DFT results

## Y4TeS2 in R-3m, (0001) slab
r2SCAN+rVV10 results
surface formation energy: 1.1 J/m^2

## Sn3Cu2Pr2 in Cmcm
r2SCAN with the coupling to phonons results
r2SCAN Sommerfeld coefficient: 4.83 mJ/(mol K²)